Calculated properties

[CCSD(T)//ωB97X-D3(BJ)] F⁻ production by DEA to gas-phase SiOF₂ with SiOF as the neutral fragment (remark: not checked against measurements): E_th (thermochemical, 0 K) = 2.89 eV
[CCSD(T)//ωB97X-D3(BJ)] F⁺ fragment ion production via e⁻ + C₂F₃Cl → CFClCF + F⁺ + 2e⁻ in the gas phase, parent molecule: chlorotrifluoroethylene: E_th (thermochemical, 0 K) = 22.73 eV
[PBE0-D3(BJ)//ωB97X-D3(BJ)] gas-phase electron-impact dissociative ionization Ag(NH₃) + e⁻ → Ag⁺ + NH₃ + 2e⁻ (remark: not checked against measurements): E_th (thermochemical, 0 K) = 7.87 eV
[PBE0-D3(BJ)//ωB97X-D3(BJ)] gas-phase dissociative ionization e⁻ + CF3C≡CF → CF3CC⁺ (rearranged) + F + 2 e⁻, parent molecule: tetrafluoropropyne: E_th (thermochemical, 0 K) = 15.71 eV
[ωB97M-V//ωB97X-D3(BJ)] the gas-phase dissociative electron attachment e⁻ + Mo(NtBu)2Me → Mo(NtBu)Me + NtBu⁻ (remark: not checked against measurements; the double hybrid and the other functionals disagree): E_th (thermochemical, 0 K) = 4.37 eV
[r2SCAN-D4//ωB97X-D3(BJ)] gas-phase dissociative electron attachment e⁻ + HNEtMe → NHEt + CH3⁻, parent molecule: ethylmethylamine (remark: not checked against measurements): E_th (thermochemical, 0 K) = 3.18 eV
[PBE0-D3(BJ)//ωB97X-D3(BJ)] MnO(g) + e⁻ → Mn(g) + O⁻(g) (remark: not checked against measurements): E_th (thermochemical, 0 K) = 2.60 eV
[B2GP-PLYP-D3(BJ)//ωB97X-D3(BJ)] H⁻ production by DEA to gas-phase SbH₂ with SbH as the neutral fragment (remark: not checked against measurements): E_th (thermochemical, 0 K) = 2.03 eV
[PBE0-D3(BJ)//ωB97X-D3(BJ)] gas-phase dissociative ionization e⁻ + SiHMe2Cl → SiHMeCl⁺ + CH3 + 2 e⁻ (remark: not checked against measurements): E_th (thermochemical, 0 K) = 11.09 eV
[ωB97M-V//ωB97X-D3(BJ)] the gas-phase ion-pair formation e⁻ + GaCl2(OSiMe3) → GaCl2⁻ + OSiMe3⁺ (rearranged) + e⁻ (remark: not checked against measurements): E_th (thermochemical, 0 K) = 7.24 eV
[B2GP-PLYP-D3(BJ)//ωB97X-D3(BJ)] the gas-phase dissociative electron attachment e⁻ + SnMe3(OPh) → SnMe3⁻ + OPh (remark: not checked against measurements; spin-contaminated): E_th (thermochemical, 0 K) = 1.61 eV
[ωB97M-V//ωB97X-D3(BJ)] the gas-phase dissociative ionization e⁻ + CF3COMe → CF3CO + CH3⁺ + 2 e⁻, parent molecule: 1,1,1-trifluoroacetone: E_th (thermochemical, 0 K) = 13.56 eV
[ωB97M-V//ωB97X-D3(BJ)] gas-phase dissociative electron attachment e⁻ + GeH2Me2 → GeH2Me⁻ + CH3 (remark: not checked against measurements): E_th (thermochemical, 0 K) = 1.95 eV
[r2SCAN-D4//ωB97X-D3(BJ)] gas-phase ion-pair formation e⁻ + ZrCpBr2 → ZrCpBr⁺ + Br⁻ + e⁻ (remark: not checked against measurements): E_th (thermochemical, 0 K) = 7.57 eV
[B2GP-PLYP-D3(BJ)//ωB97X-D3(BJ)] gas-phase dissociative electron attachment e⁻ + SiEt4 → SiEt3 + C2H5⁻ (remark: not checked against measurements): E_th (thermochemical, 0 K) = 4.02 eV
[B2GP-PLYP-D3(BJ)//ωB97X-D3(BJ)] the gas-phase ion-pair formation e⁻ + ZrH2Cl2 → ZrH2Cl⁺ + Cl⁻ + e⁻ (remark: not checked against measurements): E_th (thermochemical, 0 K) = 9.22 eV
[B2GP-PLYP-D3(BJ)//ωB97X-D3(BJ)] O⁺ fragment ion production via e⁻ + PO₂(OH) → PO(OH) + O⁺ + 2e⁻ in the gas phase (remark: not checked against measurements): E_th (thermochemical, 0 K) = 18.53 eV
[ωB97M-V//ωB97X-D3(BJ)] SeH⁺ formation from gas-phase SeHBr (e⁻ + SeHBr → SeH⁺ + Br + 2e⁻) (remark: not checked against measurements): E_th (thermochemical, 0 K) = 11.77 eV
[r2SCAN-D4//ωB97X-D3(BJ)] gas-phase ion-pair formation e⁻ + Hf(NMe2)3 → Hf(NMe2)2⁺ + NMe2⁻ + e⁻ (remark: not checked against measurements): E_th (thermochemical, 0 K) = 8.96 eV
[r2SCAN-D4//ωB97X-D3(BJ)] gas-phase ion-pair formation e⁻ + InCl2(Me-amd) → InCl(Me-amd)⁺ + Cl⁻ + e⁻, Me-amd: N,N'-dimethylacetamidinato (remark: not checked against measurements): E_th (thermochemical, 0 K) = 6.89 eV
[ωB97M-V//ωB97X-D3(BJ)] RuCl⁺ formation from gas-phase RuFCl (e⁻ + RuFCl → RuCl⁺ + F + 2e⁻) (remark: not checked against measurements): E_th (thermochemical, 0 K) = 13.02 eV
[ωB97M-V//ωB97X-D3(BJ)] the gas-phase dissociative electron attachment e⁻ + ZrCl3(StBu) → ZrCl2(StBu) + Cl⁻ (remark: not checked against measurements): E_th (thermochemical, 0 K) = 1.37 eV
[PBE0-D3(BJ)//ωB97X-D3(BJ)] the gas-phase dissociative ionization e⁻ + SiH2ClBr → SiH2Br + Cl⁺ + 2 e⁻ (remark: not checked against measurements): E_th (thermochemical, 0 K) = 17.53 eV
[B2GP-PLYP-D3(BJ)//ωB97X-D3(BJ)] gas-phase dissociative ionization e⁻ + AlMeF2 → AlF2⁺ + CH3 + 2 e⁻ (remark: not checked against measurements): E_th (thermochemical, 0 K) = 12.22 eV